hydroxyl-covered (0001) face of alpha-Al$_{2}$O$_{3}$ bearing 15.3 bridged OH groups per square nanometre, Al atom (bonded to H and 2 C, and to O of the surface) of intact adsorbed AlHMe2, coverage 0.73 per nm² | r2SCAN ΔSCF on r2SCAN+rVV10 geometries (remark: not checked against measurements) | core-level Al 2p3/2 binding-energy shift (relative to Al bonded to H and 2 C in gaseous AlHMe2) -2.72 eV | initial-state part of the Al 2p3/2 shift (relative to Al bonded to H and 2 C in gaseous AlHMe2) -1.45 eV | final-state (screening) part of the Al 2p3/2 shift (relative to Al bonded to H and 2 C in gaseous AlHMe2) -1.27 eV